formula & space group & measured & functional & remark & enthalpy of formation [eV atom⁻¹] \\
\hline
SrPt$_{3}$Al$_{2}$ & P6/mmm, No. 191 & - & DFT (LDA) & - & -1.05 \\
SrYPt$_{2}$Ga$_{2}$ & P$\bar{3}$m1, No. 164 & - & MACE-MPA-0 (machine-learned potential) & - & -0.98 \\
TaSiC$_{2}$ & P6$_{3}$mc, No. 186 & - & DFT (PBEsol) & - & 0.09 \\
HgSe & P4$_{2}$/mnm, No. 136 & HgSe (α, F-43m): formation enthalpy -57.011 kJ/mol, or -0.29544 eV/atom (298 K) & MACE-MPA-0 (machine-learned potential) & - & -0.18 \\
FeAl$_{2}$ & Fddd, No. 70 & FeAl2 (P-1): formation enthalpy -18.9 kcal/mol, or -0.273 eV/atom (298 K) & DFT (r2SCAN) & - & -0.18 \\
PSeCl & P3m1 & - & r2SCAN+D3(BJ) & - & -0.24 \\
SrCaZnGa & Amm2, No. 38 & - & DFT (LDA) & - & -0.33 \\
TiW & Fd-3m & - & DFT (PBEsol) & - & -0.04 \\
Hf3AlN2 & Immm & - & r2SCAN+SOC & doubtful: it includes the strain energy of another functional's geometry & -0.93 \\
BaZn2InSn & I-4m2 & - & PET-MAD-S 1.6 (machine-learned potential) & - & -0.46 \\
V2CSn MAX phase & P63/mmc & - & hybrid DFT (HSE06) & doubtful: it includes the strain energy of another functional's geometry & -0.43 \\
Hg$_{4}$OTe$_{3}$ & P3m1, No. 156 & - & r2SCAN+D3(BJ) & - & -0.06 \\
TaTiVCu & Ama2, No. 40 & - & DFT (r2SCAN) & - & 0.04 \\
CdGaBiTe$_{2}$Se$_{2}$ & C2, No. 5 & - & DFT (PBEsol) & - & -0.22 \\
Sr$_{10}$MgCd & I4/mmm, No. 139 & - & MACE-MPA-0 (machine-learned potential) & - & -0.06 \\
SrLaPt$_{2}$P$_{2}$ & P$\bar{3}$m1, No. 164 & - & PET-MAD-S 1.6 (machine-learned potential) & - & -1.41 \\
Al$_{2}$Sn$_{2}$SeS$_{3}$ & Fmm2, No. 42 & - & DFT (r2SCAN) & - & -0.78 \\
CoSr2I6 & C2/m & - & r2SCAN+rVV10 & - & -1.60 \\
FeGaGe & F$\bar{4}$3m, No. 216 & - & DFT (r2SCAN) & - & 0.26 \\
KNa$_{2}$P & Pmmn, No. 59 & - & DFT (r2SCAN) & - & -0.41 \\
Cs2CuAuBr6 & I4/mmm & - & hybrid DFT (HSE06) & - & -1.08 \\
TiIn6 & Fm-3m & - & rMS-RPBEl & - & -0.02 \\
Cu$_{2}$NbAs$_{2}$ & P$\bar{3}$m1, No. 164 & - & MACE-MPA-0 (machine-learned potential) & - & -0.12 \\
Hf3NbPd2 & P4mm & - & r2SCAN+rVV10 & - & -0.40 \\
HfIrAuSn & I$\bar{4}$m2, No. 119 & - & PET-OMAD-S (machine-learned potential) & - & -0.41 \\
Sr2Rh3Al & R-3m & - & PET-OMat-S (machine-learned potential) & - & -0.45 \\
LaScRhSi$_{2}$ & I$\bar{4}$m2, No. 119 & - & PET-MAD-S 1.6 (machine-learned potential) & - & -0.93 \\
CeSn$_{3}$O$_{8}$ & Pm$\bar{3}$m, No. 221 & - & hybrid DFT (HSE06) & - & -1.86 \\
wurtzite-derived Mg$_{2}$SbN$_{3}$ & - & - & DFT (LDA) & doubtful: it includes the strain energy of another functional's geometry & -0.74 \\
Mg$_{2}$Pb$_{5}$Se$_{2}$Te$_{5}$ & R3m, No. 160 & - & DFT (r2SCAN) & - & -0.57 \\
Ba$_{2}$HfO$_{4}$ & Pbam, No. 55 & - & DFT (PBEsol) & - & -3.09 \\
InGaAlSb$_{3}$ & Cm, No. 8 & - & r2SCAN+SOC & doubtful: it includes the strain energy of another functional's geometry & -0.24 \\